| crystal | system | theory | remark | result |
|---|---|---|---|---|
| N-on-O substitutional defect near the amorphous Al2O3/amorphous InGaZnO4 heterointerface | z = 2.5 Å into amorphous InGaZnO4, with z = 0 at interface 1 | HSE06 | one site in one model; a metastable level; the glass itself may hold the carrier; this method missed its lab check | trap energy ET − EV for the 0/-1 transition, with respect to the a-InGaZnO4 valence band 1.67 eV |
| V_O with added N near the a-SiO2/a-InGaZnO4 interface (model 2) | z = 1.3 Å into amorphous InGaZnO4, with z = 0 at interface 2 | HSE06 | one site in one model; includes a wider rearrangement of the stack; this method missed its lab check | trap energy ET − EV for the +3/+2 transition, with respect to the a-InGaZnO4 valence band 1.58 eV |